Ba2LaSbO6 (No. 148), +2% (0001) biaxial strain, out-of-plane dimension fixed / DFT-PBE (remark: doubtful) / directionally averaged hole effective mass (harmonic mean): 5.750 mₑ
Ba2ZnBi2 (No. 72), -1.5% (010) biaxial strain / HSE06@PBE (remark: doubtful: the step to a band edge, which was taken from another method's bands, may not hold here) / computed direct gap Eg,dir: 0.731 eV